Calculated properties

* PtIr (P-6m2, No. 187): GGA-PBEsol (remark: doubtful) ρ(300 K) 18 uOhm cm